Calculated properties

According to BLYP, ordered Si₀.₃₇₅Ge₀.₆₂₅ in Cm has a ΔH_mix from the P63/mmc end members Si and Ge of 31.84 meV atom⁻¹.